First-principles data

With r²SCAN, we obtain for magnesium cobaltite (space group R3m, #160) a Λ$_{50}$ at 300 K (phonon BTE, r2SCAN) of 131.1 nm, a τ$_{4ph}$⁻¹/τ$_{tot}$⁻¹ for heat-carrying modes (r2SCAN-BTE, T = 300 K) of 2.8 % and a r2SCAN lattice thermal conductivity to linear CTE ratio κ$_{L}$/α at 300 K of 4.45 MW/m.
With r2SCAN+rVV10, we obtain for Y$_{4}$Ta$_{20}$Bi$_{4}$Sb$_{7}$O$_{4}$ (space group P2/m, #10) a ΔH$_{f}$ of -0.79 eV atom⁻¹.
Calculations on TmTa$_{5}$B$_{12}$ (space group P2/m, #10) with r²SCAN yield a cell volume per atom of 9.4 Å3/atom.
Calculations on PbPoO$_{3}$ (space group Pna2$_{1}$, #33) with HSE06 yield a calculated direct gap E$_{g}$^dir of 3.31 eV.
With HSE06, we obtain for C4H11NBr2 (space group Pnma) a calculated direct gap E$_{g}$^dir of 5.51 eV.
With r²SCAN, we obtain for ZrNbCN (space group P4/mmm, #123) a total magnetic moment per atom of 0.00 μ_B/atom.
With Boltzmann equation in the hybrid HSE06, we obtain for Ge$_{3}$P$_{5}$ (space group C2/m, #12) (temperature: 300) a direction-averaged lattice thermal conductivity κ$_{lat}$ at 300 K from the HSE06 phonon BTE of 21.62 W/(m K), a HSE06 Boltzmann-transport lattice thermal conductivity κ$_{l}$ along the poorest-conducting direction at 300 K of 3.12 W/(m K), an anisotropy factor κ$_{lat}$(max)/κ$_{lat}$(min) at T = 300 K from the BTE with the HSE06 hybrid functional of 15.53, an average fractional linewidth Γ/ω at T = 300 K from the HSE06 phonon BTE of 0.37 % and a wave-like tunneling fraction of κ$_{L}$ at 300 K from the Boltzmann transport equation with HSE06 of 0.32 %.
Calculations on Sr$_{4}$Dy$_{2}$NiAl$_{2}$O$_{11}$ (space group C2/m, #12) with r²SCAN (remark: 4f moments left out) yield a total magnetic moment per atom of 0.00 μ_B/atom.
With r2SCAN+rVV10, we obtain for the CuAu-ordered GaAlAs$_{2}$ (112) surface (space group P$\bar{4}$m2, #115) a surface formation energy of 0.92 J/m2.
Calculations on HfBeGa$_{2}$ (space group P4/mmm, #123) with G0W0@r2SCAN yield a G0W0 electron lifetime at 2 eV of 16.9 fs, an electron λ$_{inel}$ (2 eV, G₀W₀) of 11.4 nm, an electron λ$_{inel}$ (5 eV, G₀W₀) of 2.0 nm, a quasihole lifetime at 2 eV from one-shot GW of 18.1 fs and a G0W0 hole inelastic mean free path at 2 eV of 11.4 nm.
With r2SCAN+U, we obtain for the (100) surface of Ba2CaWO6 (space group I4/m) a surface formation energy of 1.07 J/m2.
Calculations on Ga$_{3}$AsP$_{2}$ (space group P6$_{3}$mc, #186) with r²SCAN yield a cell volume per atom of 21.1 Å3/atom.
Calculations on CdAl$_{4}$P$_{4}$S (space group R3m, #160) with r²SCAN yield a total magnetic moment per atom of 0.00 μ_B/atom.
Calculations on Gd$_{3}$RuO$_{7}$ (space group Cmc2$_{1}$, #36) with HSE06 yield a calculated band gap of 2.16 eV.
Calculations on NaAuO2 (space group C2/m) with HSE06 yield a calculated band gap of 2.98 eV.
With HSE06, we obtain for Cs$_{2}$Sn$_{5}$Si$_{3}$B$_{16}$N$_{16}$F$_{24}$ (space group P1, #1) a calculated band gap of 5.28 eV.